Simulation summary

According to rev-vdW-DF2//r2SCAN+rVV10, the etch step (*O)3SiF + HF(g) + NH3(g) → (*O)2SiF2 + *OH + NH3(g) (HF breaking the Si-O back bond, with NH3 as the proton's relay) on α-quartz SiO2(10-10) with 7.6 vicinal silanols per 100 Å² (1.31 nm² cell) (remark: not checked against measurements; a proton is already shared or passed in the adsorbed state; the reference surface relaxed to a lower form) has a ΔE_ads of the co-adsorbed reactant pair (negative if favorable) of -2.05 eV.